anatase-type stannic oxide (I4$_{1}$/amd); MACE-MPA-0 (machine-learned potential); energy difference ΔE with respect to the Fddd phase -315.9 meV atom⁻¹